Compound  Case  Functional  Remark  Isotropic part of the ¹¹⁵In hyperfine tensor [MHz]  Weakest principal hyperfine coupling to the indium-115 nucleus [MHz]  Intermediate-magnitude principal value of the ¹¹⁵In hyperfine tensor [MHz]  Largest-magnitude eigenvalue of the In-115 hyperfine matrix [MHz]
amorphous InGaZnO4 of low density (5.24 g/cm³)  In atom (neighbours O at 2.12, 2.13, 2.14, 2.17 and 2.20 Å; nearest metal Zn at 3.12 Å; 5.33 Å from the defect) at an O vacancy (charge +1; the missing O was bonded to 1 Ga and 2 Zn; nearest metals Ga at 1.9 Å, Zn at 2.3 Å, Zn at 2.3 Å, Zn at 3.1 Å and In at 3.7 Å)  HSE06 on r²SCAN geometries  not checked against measurements; a learned potential made the glass; this method's Ga and In couplings were 30 to 70% too small in two measured radicals; the isotropic part lacks core polarization; this form is never the stable one in HSE06  137  135  136  141
amorphous In-Zn oxide (In:Zn = 2:1)  In atom (neighbours O at 2.03, 2.05, 2.09, 2.18 and 2.30 Å; nearest metal In at 3.13 Å; 3.71 Å from the defect) at an O vacancy (charge +1; the missing O was bonded to 1 In and 2 Zn; nearest metals Zn at 1.8 Å, In at 2.1 Å, Zn at 2.5 Å, In at 3.5 Å and In at 3.5 Å)  r²SCAN  not checked against measurements; a learned potential made the glass; this method's Ga and In couplings were 30 to 70% too small in two measured radicals; the isotropic part lacks core polarization; this form is never the stable one in HSE06  -29.6  -28.8  -29.0  -30.9
In-Ga-Zn oxide (amorphous, 1:3:2 metal atomic ratio)  In atom (neighbours O at 2.07, 2.07, 2.12, 2.18 and 2.21 Å; nearest metal Zn at 3.03 Å; 4.06 Å from the defect) at an O vacancy (charge +1; the missing O was bonded to 2 In, 1 Ga and 1 Zn; nearest metals In at 1.7 Å, Ga at 1.8 Å, Zn at 2.6 Å, In at 2.6 Å and Ga at 3.7 Å)  HSE06 on r²SCAN geometries  not checked against measurements; a learned potential made the glass; this method's Ga and In couplings were 30 to 70% too small in two measured radicals; the isotropic part lacks core polarization; this form is never the stable one in HSE06  -20.1  -19.7  -20.2  -20.5
amorphous In-Ga-Zn oxide (In:Ga:Zn = 1:2:1)  In atom (neighbours O at 2.05, 2.14, 2.16, 2.16 and 2.26 Å; nearest metal Ga at 2.97 Å; 2.91 Å from the defect) at interstitial H (charge 0; as H on metal; nearest metals Ga at 1.7 Å, Ga at 2.7 Å, In at 2.9 Å, Ga at 3.0 Å and Ga at 3.1 Å)  r²SCAN  a learned potential made the glass; this method's Ga and In couplings were 30 to 70% too small in two measured radicals; the isotropic part lacks core polarization; this form is never the stable one in HSE06  -26.7  -25.8  -27.0  -27.4
amorphous indium gallium oxide with an atomic In:Ga ratio of 1:5  In atom (neighbours O at 2.11, 2.16, 2.18, 2.20, 2.33 and 2.40 Å; nearest metal Ga at 3.17 Å; 6.76 Å from the defect) at an O vacancy holding one H (charge 0; as H on metal; the missing O was bonded to 3 Ga; nearest metals Ga at 1.8 Å, Ga at 2.1 Å, Ga at 2.3 Å, Ga at 3.2 Å and Ga at 3.3 Å)  r²SCAN  not checked against measurements; a learned potential made the glass; it may ionize in a larger cell; this method's Ga and In couplings were 30 to 70% too small in two measured radicals; the isotropic part lacks core polarization; this form is never the stable one in HSE06  35.5  35.2  35.5  35.9
amorphous indium gallium oxide with an atomic In:Ga ratio of 1:2  In atom (neighbours O at 2.13, 2.15, 2.15, 2.18, 2.25 and 2.35 Å; nearest metal Ga at 3.07 Å; 4.85 Å from the defect) at an O vacancy (charge +1; the missing O was bonded to 2 In and 1 Ga; nearest metals Ga at 1.7 Å, In at 2.0 Å, In at 2.3 Å, Ga at 3.4 Å and Ga at 3.4 Å)  LAK on r²SCAN geometries  not checked against measurements; a learned potential made the glass; the isotropic part lacks core polarization; this form is never the stable one in HSE06  111  105  105  122
In-Ga-Zn oxide (amorphous, 2:3:1 metal atomic ratio)  In atom (neighbours O at 2.11, 2.23, 2.23, 2.26, 2.29 and 2.33 Å; nearest metal Zn at 3.18 Å; 4.82 Å from the defect) at an O vacancy (charge +1; the missing O was bonded to 2 In and 2 Ga; nearest metals Ga at 1.9 Å, In at 2.0 Å, In at 2.6 Å, Ga at 2.7 Å and Zn at 3.0 Å)  LAK on r²SCAN geometries  not checked against measurements; a learned potential made the glass; the isotropic part lacks core polarization; this form is never the stable one in HSE06  22.3  21.1  21.4  24.3
In-Ga-Zn oxide (amorphous, 3:2:1 metal atomic ratio)  In atom (neighbours O at 2.10, 2.11, 2.12, 2.14 and 2.23 Å; nearest metal Ga at 3.05 Å; 2.47 Å from the defect) at interstitial H (charge 0; as H on metal; nearest metals Ga at 1.9 Å, In at 2.4 Å, In at 2.5 Å, In at 2.6 Å and Ga at 2.9 Å)  HSE06 on r²SCAN geometries  a learned potential made the glass; this method's Ga and In couplings were 30 to 70% too small in two measured radicals; the isotropic part lacks core polarization; this form is never the stable one in HSE06  -133  -131  -133  -135
amorphous indium gallium oxide with an atomic In:Ga ratio of 2:1  In atom (neighbours O at 2.02, 2.03, 2.11, 2.36 and 2.51 Å; nearest metal Ga at 3.18 Å; 2.6 Å from the defect) at an O vacancy (charge +1; the missing O was bonded to 1 In and 2 Ga; nearest metals Ga at 2.1 Å, Ga at 2.5 Å, In at 2.6 Å, In at 3.3 Å and Ga at 3.3 Å)  HSE06 on r²SCAN geometries  not checked against measurements; a learned potential made the glass; it may ionize in a larger cell; this method's Ga and In couplings were 30 to 70% too small in two measured radicals; the isotropic part lacks core polarization; this form is never the stable one in HSE06  193  190  191  198
amorphous In-Ga-Zn oxide (In:Ga:Zn = 10:1:1)  In atom (neighbours O at 2.10, 2.10, 2.12, 2.18 and 2.25 Å; H at 2.44 Å; nearest metal Ga at 3.25 Å; 2.44 Å from the defect) at interstitial H (charge 0; as H on metal; nearest metals Zn at 1.8 Å, In at 2.4 Å, Ga at 2.7 Å, In at 3.0 Å and Ga at 3.1 Å)  r²SCAN  a learned potential made the glass; this method's Ga and In couplings were 30 to 70% too small in two measured radicals; the isotropic part lacks core polarization; this form is never the stable one in HSE06  -114  -109  -114  -118
In-Ga-Zn oxide (amorphous, 5:1:6 metal atomic ratio)  In atom (neighbours O at 2.06, 2.11, 2.20 and 2.21 Å; nearest metal Zn at 3.02 Å; 1.96 Å from the defect) with the most spin in its sphere at an O vacancy (charge +1; the missing O was bonded to 1 In, 1 Ga and 2 Zn; nearest metals Ga at 1.9 Å, In at 2.0 Å, Zn at 2.0 Å, Zn at 2.8 Å and Zn at 2.9 Å)  r²SCAN  not checked against measurements; a learned potential made the glass; it may ionize in a larger cell; this method's Ga and In couplings were 30 to 70% too small in two measured radicals; the isotropic part lacks core polarization; this form is never the stable one in HSE06  2236  2156  2158  2395
amorphous In-Ga-Zn oxide (In:Ga:Zn = 1:1:2)  In atom (neighbours O at 2.04, 2.10, 2.10, 2.25 and 2.37 Å; nearest metal Ga at 2.97 Å; 2.33 Å from the defect) at an O vacancy (charge +1; the missing O was bonded to 1 In and 2 Ga; nearest metals Ga at 1.8 Å, Ga at 1.8 Å, In at 2.3 Å, Zn at 3.1 Å and Ga at 3.4 Å)  r²SCAN  not checked against measurements; a learned potential made the glass; this method's Ga and In couplings were 30 to 70% too small in two measured radicals; the isotropic part lacks core polarization; this form is never the stable one in HSE06  -22.8  -8.0  -29.0  -31.4